At the r2SCAN+rVV10 level, HgGa4Sb4Te (R3m) shows a formation energy per atom of -0.2 eV/atom.
According to r2SCAN meta-GGA, tetragonal Cu1 Ni1 Ti1 (I4mm) has a formation energy per atom of -0.3 eV/atom.
According to r2SCAN meta-GGA, Zr3TiN (C2/m) has a formation energy per atom of -0.8 eV/atom.
According to r2SCAN meta-GGA, Ta$_4$AlC$_3$ MAX phase has a formation energy per atom of -0.7 eV/atom.
According to r2SCAN meta-GGA, rock-salt strontium polonide has a formation energy per atom of -1.8 eV/atom.
At the r2SCAN meta-GGA level, FeB-type zirconium monogermanide shows a formation energy per atom of -0.9 eV/atom.
According to r2SCAN+rVV10, monoclinic Ba1 S3 Sn1 (P2$_1$/c) has a formation energy per atom of -1.3 eV/atom.
According to r2SCAN meta-GGA, Sr3ZnNb2O9 (P-3m1) has a formation energy per atom of -3.0 eV/atom.
According to r2SCAN meta-GGA, tetragonal Tl1 Zn1 Zr6 (P4/mmm) has a formation energy per atom of -0.1 eV/atom.
At the r2SCAN meta-GGA level, monoclinic potassium yttrium carbonate (C2/c) shows a formation energy per atom of -2.3 eV/atom.
According to r2SCAN meta-GGA, rhombohedral Al3 Mo1 Sc2 (R-3m) has a formation energy per atom of -0.5 eV/atom.
At the r2SCAN meta-GGA level, orthorhombic Cu1 Sc1 Sr1 Te3 (Cmcm) shows a formation energy per atom of -1.3 eV/atom.
According to r2SCAN meta-GGA, rock-salt zirconium mononitride (Fm-3m) has a formation energy per atom of -1.9 eV/atom. In experiments on it, the formation enthalpy is -368.2 kJ/mol (cubic, 298 K).
According to r2SCAN+rVV10, monoclinic Sc3 Si1 Te2 (C2/m) has a formation energy per atom of -1.2 eV/atom.
At the r2SCAN meta-GGA level, Ti6Zn5In (Immm) shows a formation energy per atom of -0.3 eV/atom.
At the r2SCAN meta-GGA level, NaCl-type ThGe shows a formation energy per atom of -0.9 eV/atom.
At the r2SCAN meta-GGA level, pyrochlore bismuth platinate shows a formation energy per atom of -1.0 eV/atom.
According to r2SCAN meta-GGA, rhombohedral Al2 Hf5 N3 (R-3m) has a formation energy per atom of -1.3 eV/atom.
At the r2SCAN+rVV10 level, trigonal Sb1 Te2 (P-3m1) shows a formation energy per atom of 0.0 eV/atom.
According to r2SCAN meta-GGA, tetragonal As1 Pd6 (P4/mmm) has a formation energy per atom of -0.2 eV/atom.
According to r2SCAN meta-GGA, monoclinic Au3 Pd7 (C2/m) has a formation energy per atom of -0.1 eV/atom.
At the r2SCAN meta-GGA level, tetragonal Ga3 Mn2 (P4/m) shows a formation energy per atom of -0.2 eV/atom.
At the r2SCAN meta-GGA level, cubic Hf1 Sb1 (P2$_1$3) shows a formation energy per atom of -0.6 eV/atom.
According to r2SCAN meta-GGA, orthorhombic Gd1 K1 Te6 Th1 (Amm2) has a formation energy per atom of -1.2 eV/atom.